{"formula": "trigonal Ag1 Cl6 Na1 Pt1", "sg": "P312", "xc": "HSE06 hybrid DFT", "E_form [eV atom⁻¹]": -0.88}
{"formula": "trigonal Cu2 Mg6 Pd1", "sg": "P-3m1", "xc": "DFT-LDA", "remark": "doubtful: it includes the strain energy of another functional's geometry", "E_form [eV atom⁻¹]": -0.16}